Computed values

| Crystal | Case | Functional | Remark | Result |
|---|---|---|---|---|
| aqueous cleavage of the Ga-O bond of Ga(OH)2(H2O)-OZn(OH)(H2O)2 (a cluster model of an oxide of In, Ga, Zn or Sn, such as IGZO or ITO) by H2O2 (keeping its O-O bond) | 3 further explicit waters, etchant at 1 mol/L, a path on which the metal first binds the new group | r2SCAN-D4/SMD//B3LYP-D4 | this method missed its lab check; includes the metal's uptake of water; the metal may hold too few waters; forms with a further bridge, which can be much lower, were left out | Gibbs free energy of association of the separated reactants into the reactant complex at 25 °C -22.0 kJ/mol; Gibbs free energy of the first transition state (Ga-O bond formation and H transfer) relative to the separated reactants at 25 °C -10.1 kJ/mol; G_rel of the intermediate after coordination of a new non-water ligand to the metal and before bond cleavage (25 °C, reference: separated reactants) -11.4 kJ/mol; Gibbs energy at 25 °C of the second transition state, where the gallium–oxygen bond breaks, referenced to infinitely separated reactants 14.7 kJ/mol |
| wurtzite-type GaN with zinc substituted on 8.33% and tin on 8.33% of the cation sites | stress-free, one quasi-random Ga40Zn4Sn4N48 cell, uniform polarization reversal through the layered hexagonal structure | r²SCAN | the same calculation in r2SCAN+rVV10 missed its lab check; real films switch at far lower fields | intrinsic coercive field from max. dE/dP along the path, forward switching 33.8 MV/cm; intrinsic coercive field from the maximum slope of the switching path, backward 33.3 MV/cm |
| alpha-cristobalite SiO2 (101) surface, single silanol coverage 4.9 /nm² | reaction O-Sb(OEt)2* + H → O-Sb(OEt)* + EtOH (ligand's removal by a hydrogen atom; following O-H* + Sb(OEt)3 → O-Sb(OEt)2* + EtOH; the grafted Sb is bonded to one O of the surface), 1.63 nm² cell | ωB97M-V//r2SCAN+rVV10 | not checked against measurements; a lower path may exist | energy barrier measured from the adsorbed state 0.66 eV; transition-state energy relative to the separated reactants 0.70 eV; E_a,rev (from adsorbed products) 2.31 eV; overall kinetic barrier for reaction and desorption (largest cumulative climb between any state and a later one) 0.81 eV |
| amorphous Ga-Zn-O with Ga:Zn = 5:1 | Ga atom (bonded to 4 O; 2.72 Å from the defect) at interstitial H (charge -1; as a hydroxyl; nearest metals Ga at 2.5 Å, Zn at 2.5 Å, Ga at 2.6 Å, Ga at 2.7 Å and Ga at 2.9 Å) | HSE06 on r2SCAN geometries | such values missed their lab check; a learned potential made the glass; metals trap two of the electrons | ⁷¹Ga QCC (C_Q) -17.6 MHz |
| h-BN-like BeO with 4.17% Zn substitution on the cation sublattice, layers constrained to be planar | stress-free, one quasi-random Be46Zn2O48 cell | HSE06 on r2SCAN+rVV10 geometries | not checked against measurements | VBM position with the wurtzite VBM as zero, anion-aligned -0.20 eV; CBO with respect to the wurtzite phase (anion-aligned, positive if higher than in wurtzite) -1.40 eV |
| SiH2Cl on O-precovered (12.3 O/nm²) Ru/Si-terminated CsCl-type RuSi(110) | 0.97 nm² cell | rev-vdW-DF2 | the surface itself rearranges; the layer rearranges into a lower form than its reference; the search may have missed a lower arrangement of the layer; may include a further rebuilding of the surface | net adsorbate charge (Bader partitioning of the electron density) 0.12 e; adsorption-induced work function change 0.10 eV; largest harmonic frequency of the adsorbed species 2145 cm^-1 |
| bare tetragonal SrTiO3(001), TiO2-ended | ordered monolayer of the phosphonic acid C4H11O3P (R-PO(OH)2 → RPO3H* + H*, R = butyl, H* on a surface anion), 2.2 molecules per nm², 2 per cell | rev-vdW-DF2 | this kind of calculation missed its lab check; such changes were mostly too negative | work function change upon coating (vacuum level shift, no band bending) -0.67 eV |
| reaction of H3PO4(aq) with the low-k SiOCH model cluster Si(OH)2F-CH3 that cleaves the Si–C bond | 3 further explicit waters, etchant at 1 mol/L, associative path | ωB97M-V/C-PCM//B3LYP-D4 | this method missed its lab check; the change with temperature is unreliable | log₁₀(k_TST/s⁻¹) per bond (80 °C, [etchant] = 1 M) -13.7; log₁₀(k_TST/s⁻¹) per bond (160 °C, [etchant] = 1 M) -10.9 |